Calculated properties

Within r2SCAN+rVV10, the band of the scissor of CH2 bonded to C and N (mixed with the antisymmetric deformation of CH3 bonded to C; 2 modes per cell) at the reacting site after the step O-SiMe3* + SiH2(NEt2)2 → O-SiH2(NEt2)* + SiMe3(NEt2) (earlier: SiMe3(NMe2) binds at O-H and loses NMe2 as HNMe2) on hydroxylated α-cristobalite SiO2(101) (single silanols, 4.9 OH/nm²) (supercell cross-section 1.6 nm²) (remark: not checked against measurements; the product may have lower forms) is found to have an infrared intensity (per cell, field normal to the surface) of 0.2 km/mol.